First-principles data

GGA-PBEsol run on Mg2GePbP4 (#82) finished: second-order elastic constant C44 = 36.69 GPa, Poisson's ratio ν_H in the Hill approximation = 0.314, polycrystalline longitudinal sound velocity = 4.935 km s⁻¹, transverse elastic wave velocity in the polycrystal = 2.571 km s⁻¹, Debye temperature derived from elastic moduli = 296.8 K
HSE run on Ga3InZn4Ca2 (#21), Sn_Zn center (site 1 of 3), 1 in 12 finished: substitutional energy = -0.05 eV
HSE run on NbLiO2 (#194), Se_O center, 2.78% Se finished: calculated widest DOS gap near the Fermi level E_F = 2.366 eV, calculated gap between the highest occupied and lowest unoccupied levels = 2.366 eV
LDA run on TlHClBr (#8), (010)-oriented surface, 15.0 Å film (remark: doubtful: it includes the strain energy of another functional's geometry) finished: surface energy γ = 0.11 J m-2
SOGGA run on W8Nb2Ta (#12), (110)-oriented surface, 9.3 Å film finished: average DOS within approximately ±0.2 eV of the Fermi level = 0.859 states/eV per atom
r²SCAN run on NiFe7 (#166), neutral V_Ni center, 32-atom cell finished: average DOS within approximately ±0.4 eV of the Fermi level = 0.594 states/eV per atom, spin polarisation near the Fermi level = -48.70 %, net μ_spin per cell = 76.25 μ_B, largest on-site spin moment = 2.848 μ_B
HSE12s run on InMg3 (#194), Ge_In center, 1 in 12 finished: average DOS within approximately ±0.4 eV of the Fermi level = 0.392 states/eV per atom
GGA-PBEsol run on PbAgLa, (11-20) film, about 7 Å thick, with Au for the outermost Ag (remark: doubtful) finished: average DOS within approximately ±0.2 eV of the Fermi level = 0.585 states/eV per atom
BLYP run on Cu4AgNiCo6 (#8) finished: net magnetization = 0.86 μ_B/atom
GGA-PBEsol run on Np3Se4 (#220) finished: average DOS within approximately ±0.4 eV of the Fermi level = 2.575 states/eV per atom, spin polarisation near the Fermi level = 95.70 %, largest on-site spin moment = 3.766 μ_B
sX-LDA run on NiFr2O2 (#139), F_O center, 1 in 10 finished: calculated gap between the highest occupied and lowest unoccupied levels = 1.496 eV, net μ_spin per cell = 9 μ_B, largest on-site spin moment = 1.655 μ_B
vdW-DF-C09 run on Rh8Cr (#139) finished: average DOS within approximately ±0.2 eV of the Fermi level = 1.021 states/eV per atom
GGA-PBEsol run on CrP4 (#15), (001)-oriented surface, 7.9 Å film (remark: doubtful) finished: average DOS within approximately ±0.2 eV of the Fermi level = 0.337 states/eV per atom, spin polarisation near the Fermi level = 22.36 %, largest on-site spin moment = 1.011 μ_B
r²SCAN+SOC run on BiInMg2 (#59), Cd_In center, 1 in 8 finished: average DOS within approximately ±0.4 eV of the Fermi level = 0.429 states/eV per atom
r²SCAN run on Zn3HgMg2S6 (#8), neutral V_S center (next to 1 Hg, 2 Mg and 1 Zn), 36-atom cell finished: calculated widest DOS gap near the Fermi level E_F = 2.462 eV, calculated gap between the highest occupied and lowest unoccupied levels = 2.462 eV
GGA-PBEsol run on Sn6PtSr2 (#164) finished: atomic volume = 26.1 Å^3/atom